[DFT (r2SCAN)] 4H-SiC (P63mc) with In on 2.08% of the C sites (1.0×10²¹ cm⁻³), periodic array of neutral dopants, site beside 4 Si (hexagonal), at the undoped r2SCAN lattice, site symmetry 3m, no spin-orbit coupling (remark: not checked against measurements; another form is close in energy, and other methods may prefer it): computed mean energy of the second-lowest minority-spin impurity band in the gap (above the valence band edge) = 1.71 eV, computed bottom of the second-lowest minority-spin impurity band in the gap (above the valence band edge) = 1.60 eV, computed top of the second-lowest minority-spin impurity band in the gap (above the valence band edge) = 1.79 eV, filling of the second-lowest minority-spin impurity band in the gap = 50 %, share on In of the second-lowest minority-spin impurity band in the gap = 32 %, contribution from atoms neighbouring the In impurity to the second-lowest-lying minority-spin defect band in the gap = 25 %